melt-quenched amorphous InGaZnO₄ (quench rate 270 K/ps), O atom (bonded to 1 In, 1 Ga and 1 Zn; 3.32 Å from the defect) at an O vacancy (charge 0; the missing O was bonded to 2 In and 1 Zn; nearest metals Zn at 1.7 Å, In at 1.8 Å, In at 2.3 Å, Ga at 3.2 Å and Ga at 3.2 Å) | LAK on r2SCAN geometries (remark: such values missed their lab check; a learned potential made the glass) | NQCC C_Q for ¹⁷O 4.33 MHz